Within HSE06 ΔSCF on r2SCAN+rVV10 geometries, a Ta atom (bonded to 5 O, and to O of the surface) of intact adsorbed Ta(OEt)5 on α-cristobalite SiO₂(101) surface with 4.9 single silanol groups per nm² (surface coverage 0.61 nm⁻²) (remark: not checked against measurements; less sure for a transition metal in a compound) is found to have a core-level Ta 4f7/2 binding-energy shift (relative to Ta bonded to 5 O in gaseous Ta(OEt)5) of 0.28 eV. the gas-phase dissociation Ga(iPr)2 → Ga(iPr) + iPr was studied in B2GP-PLYP-D3(BJ)//ωB97X-D3(BJ) (remark: not checked against measurements), where its D_0 equals 1.08 eV.